Calculated properties

Calculations on Cu₃HgCo₄S₈ (space group R3̄m) with r²SCAN yield a mass density of 5.536 g/cc, an average nearest-neighbor distance of 2.193 Å, an a-axis length of 6.746 Å, a c of 20.17 Å, a mean nearest-neighbour (NN) distance of mercury for a coordination number of 2 of 2.360 Å and a mean nearest-neighbour (NN) distance of copper for a coordination number of 2 of 2.168 Å.
With r2SCAN+SOC, we obtain for Hf₂Sb (space group I4/mmm) a density of electronic states g(E) within roughly 0.4 eV on either side of the Fermi level of 0.662 states/eV per atom.
With BEEF-vdW, we obtain for a (101̄0) slab of NbCu₂ (space group P6₃/mmc) (slab thickness = 12.5 Å) (remark: doubtful: it includes the strain energy of another functional's geometry) a surface energy σ of 1.86 J m-2.
With MS-PBEl, we obtain for InAl₂Sb₃ (space group C2) a computed direct band gap of 1.205 eV.